Computed values

Bi3S5 [#166] by r2SCAN+rVV10 => volume 25.8 Å³/atom
Cd2InSbTe2 [#44] by HSE06 with spin-orbit coupling => excess of the least direct gap over the band gap by HSE06 with spin-orbit coupling 0.00 eV, narrowing of HSE06's band gap by spin-orbit coupling 0.27 eV
CoNiIr3In2 [#1] by r²SCAN (remark: the magnetic order is undecided) => magnetic moment 0.47 μB/atom
SrSc2TiS6 [#162] by r²SCAN => volume 25.0 Å³/atom
PtAuZnGa3(101) surface [#129] by r²SCAN => surface energy 0.93 J/m2
CoZn [#123], double counting: fixed, kelvin: 600 by r2SCAN+DMFT at 600 K with a fixed double counting, paramagnetic => paramagnet's gap by DMFT 0.0 eV
zinc-blende InAs [#216] by the relaxation of a second structure type (r2SCAN+rVV10) => calculated change of the functional's gap to the rock-salt form -0.13 eV, change of volume to the rock-salt form -19.5 %
Zn11Fe2O14 [#160] by a search for other structures (r2SCAN+U, from learned potentials' guesses) => height above the crystal of the lowest other structure that a search finds 25 meV per atom
InSn2Sb(001) surface [#59] by r2SCAN+rVV10 => ionization potential 4.24 eV
SrY2SnTe2 [P-3m1] by r²SCAN => shear modulus 31 GPa, Young's modulus 76 GPa
Cu3ZrO5 [P21/c] by r²SCAN => largest atomic moment 0.59 μB, magnetisation 0.00 T, lead of parallel spins over the best other order -76 meV per magnetic atom
AlV2O4 [#141] by r2SCAN+U => calculated least direct gap 0.41 eV